Calculated properties

According to ωB97M-V/SMD//B3LYP-D4, Sn-O bond breaking by F⁻(aq) in SnO2 modeled as a Sn(OH)3-OSn(OH)3 cluster (3 extra explicit H2O, [etchant] = 1 M, incoming ligand coordinates to the metal first) (remark: this method missed its lab check; includes the metal's uptake of water; the metal may hold too few waters; forms with a further bridge, which can be much lower, were left out) has a Gibbs energy of the reactant complex relative to the separated reactants (25 °C) of -66.9 kJ/mol, a Gibbs energy of the first transition state relative to the separated reactants (Sn-F forms and 2 H transfers, 25 °C) of -31.1 kJ/mol, a Gibbs energy of the intermediate relative to the separated reactants (with the bond whole and a new group other than water on the metal, 25 °C) of -53.0 kJ/mol, a Gibbs energy of the second transition state relative to the separated reactants (Sn-O breaks, 25 °C) of -50.0 kJ/mol and a Gibbs energy of the product complex relative to the separated reactants (25 °C) of -77.0 kJ/mol.